DFT results

Formula  Symmetry  Functional  Theoretical E_g^dir [eV]
Br1 Ir1 Sn1  P2₁3  HSE  1.97